Calculations on Pb$_{2}$Pd$_{3}$Sb (No. 194) with DFT (PBEsol) yield a formation energy from the elements of -0.32 eV atom⁻¹.